First-principles data

r2SCAN meta-GGA gives Ga2LaPdPt2 (P-3m1) a V/N of 19 Å³ per atom.
r2SCAN meta-GGA gives InNZr2 (R-3m) a V/N of 17 Å³ per atom.
r2SCAN+U predicts that Fe21O23 (P1) has a V/N of 10 Å³ per atom.
r2SCAN meta-GGA predicts that Cu2O5Pt (C2/c) has a V/N of 10 Å³ per atom.
r2SCAN+U gives FeLuO6Po (P-31c) a V/N of 13 Å³ per atom.
r2SCAN meta-GGA predicts that LaPt2Si (Cmcm) has a V/N of 20 Å³ per atom.
r2SCAN meta-GGA gives Ag3La2Pd (Pmm2) a V/N of 24 Å³ per atom.
r2SCAN meta-GGA predicts that Li2Se2O7 (Pnma) has a V/N of 13 Å³ per atom.
r2SCAN meta-GGA gives Hf4MgZr5 (P4/mmm) a V/N of 23 Å³ per atom.
r2SCAN meta-GGA predicts that AgIn4 (I4/m) has a V/N of 24 Å³ per atom.
r2SCAN meta-GGA predicts that Cs3NaO9Pu2 (P-3m1) has a V/N of 17 Å³ per atom.
r2SCAN meta-GGA predicts that In3Pt2Y2 (C2/m) has a V/N of 22 Å³ per atom.
r2SCAN+U gives K3O7Pu2 (Cmc21) a V/N of 17 Å³ per atom.
r2SCAN meta-GGA gives CaMg2Zn9 (R-3m) a V/N of 16 Å³ per atom.
r2SCAN+rVV10 predicts that CaTe4Y2 (Imma) has a V/N of 34 Å³ per atom.
r2SCAN meta-GGA predicts that Dy3O7Ta (C2221) has a V/N of 13 Å³ per atom.